DFT results

Task: estimate the HSE06@PBE result for zirconia [Pbcn].
Answer: theoretical band gap 6.28 eV
When ZrO2 (phase not stated) is measured, the band gap is 5.6 eV.

Task: estimate the PET-MAD-S 1.6 (machine-learned potential) result for GaNi$_2$Sb [Pmn2$_1$] (+3.6% biaxial strain in the (001) plane, other dimensions held).
Answer: energy relative to the unstrained cell 30.66 meV/atom and mean in-plane stress, positive in tension 8.324 GPa

Q: What does PBEsol give for SrSi$_6$N$_8$ [Imm2] (remark: doubtful)?
A: The hole mass (harmonic mean over directions) is 1.530 m_e.

Task: estimate the HSE06@PBE result for HfSiC$_2$ [P6$_3$mc] (at 2.5 GPa).
Answer: theoretical band gap 1.78 eV

Task: estimate the PBEsol result for an atomically thin sheet of copper tungsten sulfide (+4% uniaxial strain in its plane, at right angles to a shortest lattice vector, other dimensions held) (remark: without LO-TO splitting).
Answer: highest zone-center phonon 452 cm-1

Q: What does PET-OMAD-S (machine-learned potential) give for Al$_2$NiCo [P4/mmm] (-1.2% biaxial strain in the (100) plane)?
A: The energy relative to the unstrained cell is 2.292 meV/atom and the mean in-plane stress, positive in tension is -2.564 GPa.

Task: estimate the r²SCAN result for ordered In$_{0.4}$Al$_{0.6}$Sb$_{0.2}$As$_{0.8}$ [Cm].
Answer: hole mass (harmonic mean over directions) 0.326 m_e

Task: estimate the GW (G0W0@LDA) result for CuCsO [Cmcm].
Answer: theoretical smallest direct gap 2.021 eV

Task: estimate the LDA result for Al$_4$GaInAs$_6$ [C222] (+2.4% biaxial strain in the (001) plane).
Answer: hole mass (harmonic mean over directions) 0.136 m_e

Task: estimate the PBEsol result for ZnCdGeO$_4$ [Imma] (on the lattice of CdZnSnO4).
Answer: electron effective mass 0.14 m_e

Q: What does rev-vdW-DF2 give for NiMnP$_2$S$_6$ [C2] (-1.2% biaxial strain in the (001) plane)?
A: The lattice constant a is 5.813 Å, the lattice constant b is 10.08 Å, the lattice constant c is 6.639 Å, the density is 3.281 g/cm³, the mean distance to the nearest neighbour is 2.127 Å and the shortest distance from S to its first shell of neighbours is 2.038 Å.

Q: What does HSE06@PBE give for Hf$_2$CaPbO$_6$ [P4/mmm] (at 6 GPa)?
A: The theoretical band gap is 4.44 eV.

Q: What does PBEsol give for NiAs-type barium oxide [P6$_3$/mmc] (-1.6% uniaxial strain along [1-100])?
A: The lattice constant a is 3.710 Å, the lattice constant c is 6.547 Å, the density is 6.445 g/cm³, the mean distance to the nearest neighbour is 2.685 Å, the shortest distance from Ba to its first shell of neighbours is 2.685 Å and the longest distance from Ba to its first shell of neighbours is 2.717 Å.
Measurements on unstrained BaO (cubic, Fm-3m) find a density of 5.992 g/cm³ (single crystal, 298 K).

Q: What does PBE+D3(BJ) give for SnSeTe [P3m1] (-1% biaxial strain in the (0001) plane)?
A: The density of states within about 0.2 eV of the Fermi level is 0.498 states/eV per atom, the mean Fermi velocity is 6.703 10⁵ m/s, the energy relative to the unstrained cell is 1.029 meV/atom and the mean in-plane stress, positive in tension is -0.328 GPa.

Q: What does HSE06@PBE give for PbSnSTe [R3m] (+1.2% biaxial strain in the (0001) plane)?
A: The theoretical band gap is 0.22 eV.

Task: estimate the HSE06@PBE result for WMoSe3Te [P3m1] (-0.75% uniaxial strain along [1-100]).
Answer: theoretical smallest direct gap 1.640 eV